| formula | space group | method | calculated min. direct gap [eV] |
|---|---|---|---|
| AlSeF | P-1, No. 2 | vdW-DF2 | 2.622 |